First-principles data

formula & symmetry & case & theory & result \\
\hline
La2O2Se & P-3m1 & +2% uniaxial strain along [0001] & optB88-vdW & hole effective mass (harmonic mean over directions) 0.842 mₑ \\
ZnSiO3 & Ibam & -1.2% uniaxial strain along [001] & DFT (PBE) & hole effective mass (harmonic mean over directions) 1.666 mₑ; E_strain 1.056 meV/atom; uniaxial normal stress (compression negative) -2.081 GPa \\